{"compound": "ZrHfN2", "space_group": "P-6m2", "method": "GGA-PBEsol", "remark": "without LO-TO splitting", "highest optical phonon frequency at Γ [cm⁻¹]": 656}
{"compound": "tetragonal Ga1 H5 K2", "space_group": "P4/mmm, tetragonal", "method": "GGA-PBEsol", "remark": "without LO-TO splitting", "highest optical phonon frequency at Γ [cm⁻¹]": 1427}
{"compound": "tetragonal Br2 Ca3 I1 P1", "space_group": "P4/mmm, tetragonal", "system": "cell parameters taken from Ca3AsIBr2", "method": "GGA-PBEsol", "remark": "without LO-TO splitting", "highest optical phonon frequency at Γ [cm⁻¹]": 222}
{"compound": "Mg3Zr4Al", "space_group": "P4/mmm", "method": "GGA-PBEsol", "remark": "without LO-TO splitting", "highest optical phonon frequency at Γ [cm⁻¹]": 274}
{"compound": "B1 scandium monosulfide", "method": "rev-vdW-DF2", "remark": "without LO-TO splitting", "highest optical phonon frequency at Γ [cm⁻¹]": 320}
{"compound": "hexagonal B1 Ca1 Mg2 N3", "space_group": "P6_3/mmc, hexagonal", "method": "HSE", "remark": "without LO-TO splitting", "highest optical phonon frequency at Γ [cm⁻¹]": 1830}
{"compound": "monoclinic Au1 Br1 Cl1 I1 Na4", "space_group": "P2/m, monoclinic", "method": "GGA-PBEsol", "remark": "without LO-TO splitting", "highest optical phonon frequency at Γ [cm⁻¹]": 196}
{"compound": "Fe3Ga", "space_group": "Immm", "system": "+2% uniaxial strain along [010]", "method": "GGA-PBEsol", "remark": "without LO-TO splitting", "highest optical phonon frequency at Γ [cm⁻¹]": 303}
{"compound": "monoclinic Ge1 Rb2 Se1 Te1", "space_group": "P2_1/m, monoclinic", "method": "SevenNet-0 (machine-learned potential)", "remark": "doubtful: it relaxed to a cell whose proportions differ from the given one's by over 8%; without LO-TO splitting", "highest optical phonon frequency at Γ [cm⁻¹]": 253}
{"compound": "monoclinic S2 Se4 Te1 Zn7", "space_group": "Cm, monoclinic", "system": "strained +1.8% in shear between [001] and [010]", "method": "GGA-PBEsol", "remark": "without LO-TO splitting", "highest optical phonon frequency at Γ [cm⁻¹]": 321}
{"compound": "ScInN2", "space_group": "R3m", "method": "PET-MAD-S 1.6+D3(BJ) (machine-learned potential)", "remark": "without LO-TO splitting", "highest optical phonon frequency at Γ [cm⁻¹]": 585}
{"compound": "trigonal C3 Hf1 Ti5", "space_group": "P31m, trigonal", "method": "HSE", "remark": "without LO-TO splitting", "highest optical phonon frequency at Γ [cm⁻¹]": 687}
{"compound": "orthorhombic In1 Ni4 Sc1", "space_group": "Cmmm, orthorhombic", "method": "MACE-MPA-0 (machine-learned potential)", "remark": "without LO-TO splitting", "highest optical phonon frequency at Γ [cm⁻¹]": 316}
{"compound": "monoclinic I2 Se2 Ti1", "space_group": "C2/m, monoclinic", "system": "cell parameters taken from ZrSe2I2", "method": "PET-OMat-S+D3(BJ) (machine-learned potential)", "remark": "without LO-TO splitting", "highest optical phonon frequency at Γ [cm⁻¹]": 321}
{"compound": "Ti2Pt", "space_group": "I4/mmm", "method": "r²SCAN", "remark": "without LO-TO splitting", "highest optical phonon frequency at Γ [cm⁻¹]": 330}
{"compound": "cubic Ga1 La1 Si1 Y1", "space_group": "F-43m, cubic", "method": "HSE", "remark": "without LO-TO splitting", "highest optical phonon frequency at Γ [cm⁻¹]": 203}
{"compound": "hexagonal calcium zinc oxysulfide", "space_group": "P6_3mc, hexagonal", "system": "+0.75% uniaxial deformation along [11-20]", "method": "r²SCAN", "remark": "without LO-TO splitting", "highest optical phonon frequency at Γ [cm⁻¹]": 619}
{"compound": "trigonal Cd3 S2 Te4 Zn3", "space_group": "P3m1, trigonal", "system": "strained +1.12% in shear between [1-100] and [0001]", "method": "PET-OMAD-S (machine-learned potential)", "remark": "without LO-TO splitting", "highest optical phonon frequency at Γ [cm⁻¹]": 301}
{"compound": "Sc3GaN4", "space_group": "Pmmm", "method": "GGA-PBEsol", "remark": "without LO-TO splitting", "highest optical phonon frequency at Γ [cm⁻¹]": 648}
{"compound": "monoclinic Br1 Cl2 Ga1", "space_group": "C2/m, monoclinic", "system": "external pressure of 4.5 GPa", "method": "r²SCAN+D3(BJ)", "remark": "without LO-TO splitting", "highest optical phonon frequency at Γ [cm⁻¹]": 453}
{"compound": "BSi2As", "space_group": "I-42d", "system": "+1.5% biaxial strain in the (001) plane", "method": "GGA-PBEsol", "remark": "without LO-TO splitting", "highest optical phonon frequency at Γ [cm⁻¹]": 725}
{"compound": "tetragonal Bi2 O1 S2", "space_group": "P4/nmm, tetragonal", "system": "biaxial ε∥ = +3%, (001) plane", "method": "PET-MAD-S 1.6+D3(BJ) (machine-learned potential)", "remark": "without LO-TO splitting", "highest optical phonon frequency at Γ [cm⁻¹]": 455}
{"compound": "cubic Cd1 Sn8 Zn3", "space_group": "Pm-3m, cubic", "method": "r²SCAN", "remark": "doubtful: differences from other cells or methods may come from unequal k-meshes, smearings or other settings; without LO-TO splitting", "highest optical phonon frequency at Γ [cm⁻¹]": 142}
{"compound": "tetragonal Ni1 Si1 Sr1", "space_group": "P4/nmm, tetragonal", "system": "biaxial ε∥ = -0.5%, (001) plane", "method": "CHGNet 0.3.0 (machine-learned potential)", "remark": "doubtful: it relaxed to a cell whose proportions differ from the given one's by over 8%; without LO-TO splitting", "highest optical phonon frequency at Γ [cm⁻¹]": 271}